At the HSE06 level, a neutral Cu interstitial in CdTiTeO6 (space group P312) (27-atom cell) shows a calculated gap between filled and empty levels of 0.000 eV.
At the HSE06 level, Va(Sb)^× in monoclinic Sc4SbS2 (space group No. 11) (28-atom host supercell) shows a density of states within about 0.4 eV of the Fermi level of 0.467 states/eV per atom.
At the HSE06 level, Sc(La) (8-fold site) in monoclinic lanthanum oxyorthosilicate (substitution level 1/8) shows a substitution energy of 1.41 eV.
At the GGA-PBEsol level, Au2Ag7 (space group P-31m) shows a density of states within about 0.4 eV of the Fermi level of 0.249 states/eV per atom.
According to r²SCAN, Va(W)^× (next to 2 Mo and 6 Ta) in orthorhombic intermetallic Ta5W6Mo (space group No. 71) (24-atom host supercell) has a density of states within about 0.4 eV of the Fermi level of 0.728 states/eV per atom.
According to GGA-PBEsol, tetragonal francium indium oxide (FrInO2) (space group No. 122) has a mean electron effective mass of 0.25 electron masses.
According to r2SCANh, S substituting for O in SrRuOsO6 (space group P312) (16.7% S) (remark: doubtful: a missing or small moment may come from starting with too little spin, or none) has a calculated gap between filled and empty levels of 0.182 eV and a largest spin moment on one atom of 0.004 μB.
According to HSEsol, the (11-20) face of trigonal intermetallic CoAuIn (space group No. 156) (thickness t = 6.7 Å) (remark: doubtful: it includes the strain energy of another functional's geometry) has a surface energy of 0.86 J/m².
At the GGA-PBEsol level, the (100) face of tetragonal intermetallic Zr2ZnAl (space group No. 139) (thickness t = 4.3 Å) shows a surface energy of 1.73 J/m².
At the HSE06 level, C(i)^× in tetragonal intermetallic La2AuGa7 (space group No. 115) (30-atom host supercell) shows a density of states within about 0.4 eV of the Fermi level of 0.237 states/eV per atom.
At the HSE06 level, the (110) surface of Ni4ZnAl3 (space group P4/mmm) (10.1 Å film) shows a work function of 4.80 eV.
At the GGA-PBEsol level, the (100) surface of CaGa4 (space group I4/mmm) (10.8 Å film) shows a work function of 3.97 eV.
At the sX-LDA level, the (11-20) face of rhombohedral CsAcSSe (space group No. 160) (thickness t = 4.5 Å) shows an electron affinity of 2.41 eV.
At the HSE06 level, orthorhombic rubidium lead oxide (Rb2PbO3) (space group No. 62) shows a calculated smallest direct gap of 2.776 eV.
At the LDA level, the (010) face of monoclinic rubidium iridium oxide (Rb4IrO4) (space group No. 12) (thickness t = 6.5 Å) shows an electron affinity of 0.60 eV.
At the r²SCAN level, Cu(Co) in tetragonal intermetallic Ta4RhCo (space group No. 124) (substitution level 1/4) shows a density of states within about 0.4 eV of the Fermi level of 0.796 states/eV per atom.
At the vdW-DF3-opt1 level, tetragonal silver mercury aluminum sulfide (AgHg2AlS4) (space group No. 121) (remark: doubtful: it includes the strain energy of another functional's geometry) shows a formation energy of -0.54 eV per atom.
According to EAM (force field), tetragonal intermetallic Pd4AuCu (space group No. 123) has an elastic constant C44 of 65.59 GPa, a Poisson's ratio (Hill average) of 0.387, a longitudinal speed of sound in a polycrystal of 4.212 km/s, a transverse speed of sound in a polycrystal of 1.806 km/s and an elastic Debye temperature of 248.0 K.
According to PET-OMat-S (machine-learned potential), Va(S)^× (site 3 of 3) in monoclinic Ba6S5Te (space group No. 12) (36-site supercell, all Δμ = 0 relative to the elemental phases) has a formation energy of 4.31 eV.
According to r²SCAN, the (101) face of tetragonal calcium tantalum germanide (CaTaGe) (space group No. 129) (thickness t = 7.2 Å) has a calculated band gap of 0.00 eV.
At the HSE06 level, the (100) surface of AuCu3 (space group I4/mmm) (7.4 Å film) shows a calculated band gap of 0.00 eV. Measurements on bulk AuCu3 (phase not stated) find a band gap of 0 eV (metallic, no gap).
At the vdW-DF level, the (110) face of monoclinic intermetallic FeIr2Ni8 (space group No. 12) (thickness t = 10.3 Å) shows a work function of 4.57 eV.
At the GGA-PBEsol level, tetragonal intermetallic Y2Ag2Sn (space group No. 127) shows a formation energy of -0.50 eV per atom.
At the PET-OMat-S (machine-learned potential) level, Sc(Nb) in rhombohedral intermetallic Nb2Zn3Ga (space group No. 166) (substitution level 1/8) shows a substitution energy of -0.21 eV.